At the r²SCAN+rVV10 level, Hf₂Ge(101) on top of PtSe₂(0001) shows a work of separation of 1.70 J/m^2, a shortest film–substrate distance of 2.56 Å and a work function of Hf₂Ge minus that of PtSe₂ of -1.34 eV. At the r²SCAN+rVV10 with HSE06 band edges level, Zr(0001)/ML MoSe₂ (remark: this method failed a lab check: a barrier's change between two contacts, against spectra) shows an n-type SBH of 0.684 eV and a p-type SBH of 1.121 eV.